According to r2SCAN+U, La<sub>4</sub>Co<sub>3</sub>WO<sub>12</sub> (#14) has a highest magnetic moment on any atom of 2.58 μ_B, a J<sub>s</sub> of 0.00 T and a ferromagnetic stabilization energy relative to the lowest competing magnetic order of -47 meV per magnetic atom.